{"compound": "C15H15FN2O2", "space_group": "P-1, No. 2", "method": "r2SCAN+rVV10", "calculated band gap [eV]": 3.46}
{"compound": "RhInGe", "space_group": "P-62m", "method": "HSE06", "calculated band gap [eV]": 0.00}